| Crystal | Case | Method | Highest occupied molecular orbital (HOMO) energy [eV] | LUMO level (possibly a diffuse orbital) [eV] | Solvation energy from a continuum solvent model [kJ mol⁻¹] | Dipole moment μ about the centre of mass [D] |
|---|---|---|---|---|---|---|
| aqueous species CrO4²⁻ | tetrahedral, spin multiplicity 1 | ωB97M-V/SMD//B3LYP-D4 with no outer waters | -9.388 | 0.696 | -964.3 | 0.00 |